DFT results

PdAl4Si (I41/amd, tetragonal)
functional: GGA-PBEsol
bulk modulus B: 99 GPa

Nb8Cu2AlIn (P422, tetragonal)
functional: HSE
bulk modulus B: 171 GPa